Simulation summary

At the r2SCAN level, the Pd₃(AsO₄)₂(111̄) surface (No. 2) (top layer O, then O and As) shows a displacement of surface oxygen atoms away from the middle of the slab of -0.12 Å.

According to r2SCAN, the Ti₂W₅(112̄0) surface (No. 166) (top layer Ti₂W₅, then Ti₂W₅) has a displacement of surface titanium atoms away from the middle of the slab of 0.03 Å.

At the r2SCAN level, the SrAl₂(011) surface (No. 74) (top layer Sr, then Al) shows a displacement of surface strontium atoms away from the middle of the slab of 0.10 Å.

According to r2SCAN, the NaYO₂(110) surface (No. 15) (top layer Na, then O) has a displacement of surface sodium atoms away from the middle of the slab of -0.16 Å.